First-principles data

a-HfO$_2$ with an OH site density of 6.7 sites/nm², reaction O-[C4H12NSi]* + Hf(OiPr)4 → O-Hf(OiPr)3* + [C4H12NSi]OiPr (Hf(OiPr)4 = tetraisopropoxohafnium) at a full inhibitor layer of bis(dimethylamino)dimethylsilane (bound by SiMe2(NMe2)2 + H* → SiC4H12N* + C2H7N; 1.7 per nm²), lateral cell area 1.19 nm², under 10 Pa of gas by transition-state theory on rev-vdW-DF2//r2SCAN+rVV10 (remark: not checked against measurements; crowded by its periodic images; one patch of a glass that a learned potential made; with estimated vibrations) => log10 of the net rate per site in s⁻¹ at 150 °C, for this reaction in the absence of competing ones -20.2, log10 of the net rate per site in s⁻¹ at 250 °C, for this reaction in the absence of competing ones -17.2, log10 of the net rate per site in s⁻¹ at 350 °C, for this reaction in the absence of competing ones -15.2